Calculated properties

Compound  Symmetry  Theory  Result
Ti3Ni7As4  C2/m, #12  r²SCAN  plasma frequency 2.03 eV; rms Fermi velocity 1.86 ×10⁵ m/s; resistivity times mean free path 24.0 ×10⁻¹⁶ Ω m²; lowest plasma frequency 1.80 eV; highest plasma frequency 2.27 eV; resistivity times mean free path along best axis 19.8 ×10⁻¹⁶ Ω m²
Zr5TaSi4  P4/m, #83  r²SCAN  shear modulus 103 GPa; Young's modulus 252 GPa; Poisson ratio 0.22; density 6.85 g/cm³; hydrostatic bulk modulus 149 GPa; universal anisotropy index 0.23
TiNiIrPt  Pmmm, #47  r²SCAN  site moments (Ti) -0.11 μB; site moments (Ni) 0.59 μB; site moments (Ir) 0.20 μB; site moments (Pt) 0.13 μB
Na2CoTe2F  P-3m1, #164  r²SCAN  permittivity at 633 nm (ε1) 2.9; permittivity at 633 nm (ε2) 13
MnTi4Te8  R-3m, #166  r²SCAN+rVV10  states at Fermi level with spin-orbit coupling 0.56 per eV per atom
K2CuPd3F12  C2/m  r²SCAN+U  electrons per atom (filled shells, F 2p) 5.6; band centre from the valence band top (filled shells, F 2p) -4.23 eV
BaLaAlS4  P21/m, #11  r²SCAN with spin–orbit coupling  valence spin splitting 0.00 meV; valence spin splitting coefficient α 0.00 eV Å; conduction spin splitting 0.00 meV; conduction spin splitting coefficient α 0.00 eV Å
La2Pd6Al  P-3m1, #164  r²SCAN  bulk modulus 116 GPa
La4Sb3O4  Amm2, #38  r²SCAN  mean Bader charge (La) 1.98 e; mean Bader charge (Sb) -0.82 e; mean Bader charge (O) -1.37 e
Pd5ZnP  P4/mmm, #123  r²SCAN  mean Bader charge (Pd) -0.13 e; mean Bader charge (Zn) 0.57 e; mean Bader charge (P) 0.09 e
Ni6Sb  R-3m, #166  r²SCAN  reflectance (450 nm) 52 %; reflectance (550 nm) 56 %; reflectance (633 nm) 57 %; reflectance (650 nm) 57 %
C11H10CrO3  P21/m  r²SCAN+rVV10  bulk modulus 11 GPa